When a C atom (bonded to 3 H and Pt; C-Pt 2.05 Å) of intact adsorbed Pt(MeCp)Me3 on bare Ir(111) slab (θ = 0.98 nm⁻²) is calculated with RPBE ΔSCF on r²SCAN+rVV10 geometries (remark: not checked against measurements; a charge-transfer final state, so the main line may lie higher), the C 1s core-electron binding energy shift ΔCEBE relative to C with 3 H and Pt as bonded neighbours in Pt(MeCp)Me3 vapour, after adding the work function of the surface without the adsorbate is 0.18 eV.
We ran PBEsol ΔSCF on r²SCAN+rVV10 geometries on a C atom (in C2H6N; bonded to 3 H and N; one of 2 alike) of reacted ZrCp(NMe2)3 (split into C9H17N2Zr (on O) and C2H6N (on Si)) on dried amorphous SiO2, with strained, exposed Si and 1.4 free OH per nm² (coverage 0.69 per nm²) (remark: not checked against measurements; one small patch, and a learned potential made the glass; the surface is metastable, as it has a lower form; other products may be lower) and found that its carbon 1s binding energy minus that of carbon bonded to 3 hydrogen atoms and one nitrogen atom in gaseous ZrCp(NMe2)3 is 0.27 eV.
We ran r²SCAN ΔSCF on r²SCAN+rVV10 geometries on a C atom (in C9H24HfN3; bonded to 2 H, N and C; one of 3 alike) of the adsorbed product of the step O-H* + Hf(NEtMe)4 → O-Hf(NEtMe)3* + HNEtMe on hydroxylated monoclinic ZrO2 (-111) facet with 4.5 μ-OH groups per nm² (θ = 0.75 nm⁻²) (remark: not checked against measurements; the product may have lower forms) and found that its C 1s chemical shift referenced to the carbon atom bonded to 2 H, N and C in the free tetrakis(ethylmethylamido)hafnium molecule is -0.68 eV, its initial-state part of the C 1s shift (relative to C bonded to 2 H, N and C in gaseous Hf(NEtMe)4) is 0.43 eV and its final-state (screening) part of the C 1s shift (relative to C bonded to 2 H, N and C in gaseous Hf(NEtMe)4) is -1.11 eV.
We ran HSE06 ΔSCF on r²SCAN+rVV10 geometries on a C atom (bonded to H and 2 C; one of 3 alike) of intact adsorbed MgCp2 on amorphous InGaZnO4 with a surface OH density of 6.9 nm⁻² (θ = 0.86 nm⁻²) (remark: not checked against measurements; one small patch, and a learned potential made the glass; the surface is metastable, as it has a lower form; partly dissociated, with a bond stretched by over 18%; a bond of the surface opens) and found that its C 1s BE shift from Cp2Mg vapor (reference atom: C bonded to H, 2 C and Mg) is -1.27 eV.
When a C atom (bonded to 3 H and Al; one of 3 alike) of intact adsorbed AlMe3 on TiN(111) with a mixed O/OH termination (O:OH = 2:1) filling all sites of the next N layer (θ = 1.08 nm⁻²) is calculated with RPBE ΔSCF on r²SCAN+rVV10 geometries (remark: not checked against measurements; an idealized termination; the hole is probably overscreened in this small cell), the ΔEB(C 1s) relative to C bound to 3 H and Al in gaseous Me3Al, after adding the work function Φ of the adsorbate-free surface is -2.42 eV.
We ran r²SCAN ΔSCF on r²SCAN+rVV10 geometries on a C atom (bonded to 2 F and C, and to Ru of the surface; C-F 1.35 to 1.48 Å, C-C 1.50 Å, C-surface Ru 2.10 Å) of intact adsorbed hexafluorobutadiene on bare Ru(0001) slab (θ = 0.99 nm⁻²) (remark: not checked against measurements) and found that its C 1s binding energy shift with respect to C bound to 2 F and another C in gaseous C4F6 (adsorbate-free surface's work function added) is -3.88 eV, its initial-state part of the C 1s XPS chemical shift relative to carbon with 2 F and one C as bonded neighbors in C4F6 vapor (work function of the surface before adsorption added) is -0.89 eV and its screening contribution to the C 1s binding energy shift with respect to C bound to 2 F and C in gaseous C4F6 (adsorbate-free surface work function added) is -2.99 eV.
We ran r²SCAN ΔSCF on r²SCAN+rVV10 geometries on a C atom (bonded to 3 H and Si; one of 3 alike) of intact adsorbed SiMe3Cl on amorphous HfO2 with a surface OH density of 6.7 nm⁻² (θ = 0.84 nm⁻²) (remark: not checked against measurements; one small patch, and a learned potential made the glass) and found that its C 1s binding energy shift relative to C bonded to 3 H and one Si in gas-phase SiMe3Cl is -0.95 eV, its initial-state part of the C 1s shift (relative to C bonded to 3 H and Si in gaseous SiMe3Cl) is 0.09 eV and its final-state (screening) part of the C 1s shift (relative to C bonded to 3 H and Si in gaseous SiMe3Cl) is -1.04 eV.
We ran HSE06 ΔSCF on r²SCAN+rVV10 geometries on a C atom (bonded to 3 H and N; one of 8 alike) of intact adsorbed Mo(NMe2)4 on a-Si3N4 with 4.3 NH2/nm² and 4.3 NH/nm² (θ = 0.86 nm⁻²) (remark: not checked against measurements; one small patch, and a learned potential made the glass; the surface is metastable, as it has a lower form; partly dissociated, with a bond stretched by over 18%; a bond of the surface opens) and found that its core-level C 1s binding-energy shift (relative to C bonded to 3 H and N in gaseous Mo(NMe2)4) is -0.61 eV.
When a C atom (bonded to 3 H and Si) of intact adsorbed SiMeCl3 on bare NiSi(010), in the setting Pnma, whose b is the shortest axis (coverage 0.89 per nm²) is calculated with RPBE ΔSCF on r²SCAN+rVV10 geometries (remark: not checked against measurements; the thin slab distorts; the surface is metastable, as it has a lower form; at best metastable, as a reacted form is lower), the core-level C 1s binding-energy shift (relative to C bonded to 3 H and Si in gaseous SiMeCl3, after adding the adsorbate-free surface's work function) is -1.87 eV.
When a C atom (in C7H10Ru; bonded to 3 H and C) of the adsorbed product of the step Si-H* + Ru(EtCp)(dmpd) → Si-Ru(EtCp)* + Hdmpd (dmpd = 2,4-dimethylpentadienyl) on H-terminated Si(100)-(2×1) (one H per dimer atom) (θ = 0.85 nm⁻²) is calculated with r²SCAN ΔSCF on r²SCAN+rVV10 geometries (remark: not checked against measurements; the product may have lower forms), the core-level C 1s binding-energy shift (relative to C bonded to 3 H and C in gaseous Ru(EtCp)(dmpd), 1.52 Å from its heavy neighbour) is -0.53 eV, the initial-state part of the C 1s shift (relative to C bonded to 3 H and C in gaseous Ru(EtCp)(dmpd), 1.52 Å from its heavy neighbour) is 0.81 eV and the final-state (screening) part of the C 1s shift (relative to C bonded to 3 H and C in gaseous Ru(EtCp)(dmpd), 1.52 Å from its heavy neighbour) is -1.34 eV.
We ran PBEsol ΔSCF on r²SCAN+rVV10 geometries on a C atom (bonded to 2 H and 2 C; one of 2 alike) of intact adsorbed BuOH on bare W(110) slab (θ = 0.88 nm⁻²) (remark: not checked against measurements) and found that its core-level C 1s binding-energy shift (relative to C bonded to 2 H and 2 C in gaseous BuOH, 1.52 and 1.52 Å from its heavy neighbours, after adding the adsorbate-free surface's work function) is -0.52 eV.
We ran HSE06 ΔSCF on r²SCAN geometries on the H_{i}–V_{C} pair in 4H-CSi (space group P63mc) (4H polytype, charge -1, on the C site with 4 Si at 1.89 Å, atom: C with 4 Si at 1.85 to 1.90 Å, 2.6 Å from the defect) (remark: such values missed their lab check) and found that its C 1s binding energy shift with respect to the corresponding site in the pristine bulk is -0.56 eV and its ΔEB(C 1s) relative to the perfect-crystal C site average is -0.54 eV.